Computed values

Ca2GeO4 in I4/mmm, #139, at 16 GPa by PET-MAD-S 1.6 (machine-learned potential) -> B0 218 GPa
InTlF6 in P-3, #147 by PET-MAD-S 1.6 (machine-learned potential) (remark: doubtful: it relaxed to a cell whose proportions differ from the given one's by over 8%) -> B0 28 GPa
PuZn2 in Fd-3m, #227 by DFT (PBEsol) -> B0 79 GPa
HgCu5 in P-62m, #189 by PET-MAD-S 1.6 (machine-learned potential) -> B0 117 GPa
CrZrNbN3 in I4mm by SevenNet-0 (machine-learned potential) -> B0 271 GPa
Ti2N2Se in P63/mmc, #194, on the lattice of Hf2N2Se by DFT (r2SCAN) -> B0 68 GPa
AgNiCuAl in Pmmm, #47 by PET-OMat-S (machine-learned potential) -> B0 135 GPa
Hg4Cd2SeTe5 in Cm, #8 by PET-MAD-S 1.6 (machine-learned potential) -> B0 40 GPa
BiTaO4 in P2/c, #13 by DFT (PBEsol) -> B0 128 GPa
ordered InAs0.25Sb0.75 in I-42m, #121 by DFT (PBEsol) -> B0 47 GPa
SnS2 in Fd-3m, #227 by DFT (r2SCAN) -> B0 45 GPa [lab value: SnS2 (P-3m1): bulk modulus 27.9 GPa]
Ba4Au2SbP in P2/m, #10, on the lattice of Ba4Au2AsP by DFT (PBEsol) -> B0 33 GPa
MnPtCoGe in F-43m, #216 by hybrid DFT (HSE06) (remark: doubtful: the cell is unstable against strain in DFT) -> B0 155 GPa
Ni7Ag2 in P-62m, #189 by MACE-MPA-0 (machine-learned potential) -> B0 132 GPa
MgLi2PbS4 in I-42m, #121 by DFT (r2SCAN) -> B0 39 GPa
HfNi6Ge6 in P6/mmm, #191 by DFT (r2SCAN) -> B0 168 GPa
CaMgPH in R-3m, #166 by MACE-MPA-0+D3(BJ) (machine-learned potential) -> B0 53 GPa
Cd4SnSiO8 in P3m1, #156 by SevenNet-l3i5+D3(BJ) (machine-learned potential) -> B0 93 GPa
CsHSb2MoO9 in P21/c, #14 by hybrid DFT (HSE06) (remark: doubtful: the cell isn't fully relaxed) -> B0 32 GPa
Mg6AgGa2 in P-62m, on the lattice of Mg6CuGa2 by DFT (r2SCAN) -> B0 62 GPa
InGaPSb in P2221, #17 by PET-MAD-S 1.6 (machine-learned potential) -> B0 55 GPa
Ta3Cr5 in Cmmm, #65 by PET-OMat-S (machine-learned potential) -> B0 210 GPa
In3Ga3AsN5 in Pm, #6 by GFN1-xTB (tight binding) -> B0 70 GPa
Fe5Ni3 in Cmmm by MACE-MPA-0 (machine-learned potential) -> B0 155 GPa